Calculated properties

Task: estimate the ωB97M-V//r2SCAN+rVV10 result for the reaction Ru(dmbd)(CO)3 → Ru(dmbd)(CO)2* + CO (Ru(dmbd)(CO)3 = tricarbonyl(2,3-dimethylbutadiene)ruthenium) on amorphous HfO2 with 6.7 F per nm² (1.19 nm² cell) (remark: not checked against measurements; one patch of a glass that a learned potential made; the slab has a lower form).
Answer: ΔE, separated reactants → adsorbed products -0.43 eV, overall reaction energy, separated reactants to separated products 0.07 eV and reaction energy for desorption of the gaseous product 0.50 eV

Task: estimate the rev-vdW-DF2//r2SCAN+rVV10 result for the reaction C2H5S* → C2H5* + S* at a full inhibitor layer of diethyl sulfide (bound by Et2S → C2H5S* + C2H5*; 2.2 per nm²) on bare TiN(100) slab (in-plane cell area 1.78 nm²) (remark: r2SCAN+rVV10 missed its lab check on layers' densities and losses; the products may lie far above their lowest places; the reference surface relaxed to a lower form).
Answer: reaction energy with products adsorbed 0.79 eV